W₅Ta₃ [Im3̄m], Nb on the Ta site, 1 out of 12 by MACE-MPA-0 (machine-learned potential) -> substitution energy 0.15 eV